Calculated properties

When thermal ALD of Cu on Cu(111) from Cu(P(CH3)3)Cp, then H2O2 (doses: 10 Pa for 2 s then 100 Pa for 10 s, with 5 s purges) is calculated with a mean-field microkinetic model on RPBE//rev-vdW-DF2 (worse than guessing on published processes) (remark: this model missed its lab check; the precursor already loosens a ligand as it lands; the model has no sink for the precursor's carbon, so any that stays limits growth; saturation is unsure, as dense layers rebuild the surface; no growth of Cu; that may be false, as this functional puts deposition too far uphill), the net per-cycle Cu growth at 100 °C is 0.00 atoms/nm² and the net per-cycle Cu growth at 400 °C is 0.020 atoms/nm².